Calculated properties

GdYbAg2 [#225] by r2SCAN → volume-normalized absorption cross section of a small nanosphere in water (400–700 nm) 35 μm²/μm³, volume-normalized absorption cross section of a small nanosphere in water (700–1350 nm) 6.1 μm²/μm³
ScHfGa6 [#123] by r2SCAN → volume-normalized absorption cross section of a small nanosphere in water (400–700 nm) 11 μm²/μm³, volume-normalized absorption cross section of a small nanosphere in water (700–1350 nm) 4.5 μm²/μm³